{"compound": "monoclinic HfO2", "space_group": "P21/c", "system": "Sc on Hf's site next to a vacancy of O, charge +2, spin 1/2, on the O site with 3 Hf at a mean 2.08 Å, about C1 symmetry, nucleus: Hf with 7 O at 2.04 to 2.26 Å, 4.61 Å from the atom with the most spin", "method": "r²SCAN on HSE06 geometries", "net spin on the atom (in its Voronoi cell) [electrons]": 0.002}